{"compound": "rhombohedral Os3RhTe8(11-20) surface", "space_group": "No. 148", "method": "r2SCAN", "E_surf [J m⁻²]": 1.03}
{"compound": "tetragonal Ce7Ni2O16", "space_group": "No. 141", "method": "r2SCAN+U", "G [GPa]": 73, "Young's modulus E [GPa]": 193}